BaCoSi₂ (Pmmn), (100) face, 3.9 Å film | r²SCAN | average distance from each atom to its closest neighbor 2.463 angstrom | z_max − z_min of the slab's atomic positions 2.889 angstrom | shortest nearest-neighbor distance 2.207 angstrom
RuGa₂Al₆ (P31m), neutral Ru-on-Al antisite defect (13-fold site), 27-atom cell, from the pure elements | GGA-PBEsol | defect formation enthalpy ΔH_f 0.01 eV
Zr2PtSi2 (P4/mbm) | HSE | electronic density of states near the Fermi level (within about 0.2 eV) 0.357 states/eV per atom
Y₂Zn₆Ge₃ (P6̄2m), (101̄0) face, 6.5 Å film | vdW-DF-cx (remark: doubtful: it includes the strain energy of another functional's geometry) | γ_surf 1.36 J m-2
Ru₂RhCoAl₄ (R3m), (112̄0) face, 4.2 Å film | HSE (remark: doubtful: it includes the strain energy of another functional's geometry) | γ_surf 2.33 J m-2
RhCo₃Pt₂ (P3̄m1) | PET-OMat-S (machine-learned potential) | formation energy per atom 0.00 eV atom⁻¹
Cd₅OS₄ (I4̄m2) | SevenNet-0 (machine-learned potential) | volume per atom 24.2 Å^3/atom
Pt₈PdAl₂ (C2/m), (001) face, 5.9 Å film | r2SCAN+SOC (remark: doubtful: it includes the strain energy of another functional's geometry) | γ_surf 1.88 J m-2
Pd₇Ag₆ (R3̄m) | HSE | calculated band gap E_g 0.00 eV
FeRh₄Si₂ (R3̄m) | r²SCAN | volume per atom 13.6 Å^3/atom
Ga4PBi3 (P-43m) | r²SCAN | formation energy per atom -0.07 eV atom⁻¹
Y₅Ir₄In (P4/mmm) | GGA-PBEsol | bulk modulus 112 GPa
Ga₃AlAs₂Sb₂ (P1), Sn incorporated on the Ga sublattice (site 2 of 3), 1 in 12 | LDA | calculated energy of the lowest unoccupied state relative to the highest occupied state 0.000 eV
CaCu₂In (Pmma), (001) face, 21.5 Å film | GGA-PBEsol | γ_surf 0.74 J m-2
KFeMo₂O₈ (P3̄m1), (101̄0) face, 9.8 Å film | HSE | γ_surf 1.90 J m-2
LaGe₂TaO₈ (I4̄), In incorporated on the Ge sublattice (site 1 of 2), 1 in 4 | BLYP | total spin magnetic moment of the cell 1 μ_B | highest spin magnetic moment among all atomic sites 0.484 μ_B